{"formula": "YZrCu4", "sg": "Pmmm", "xc": "DFT (r2SCAN)", "400–700 nm absorption cross section per volume of a sphere in water in the small-particle limit [μm²/μm³]": 23, "700–1350 nm absorption cross section per volume of a sphere in water in the small-particle limit [μm²/μm³]": 3.5}